First-principles data

r2SCAN+D3(BJ) run on LiBaOH [P4/nmm, #129], neutral missing O atom (V_O), pure-element reservoirs, 32-atom supercell finished: ΔE_f = 6.91 eV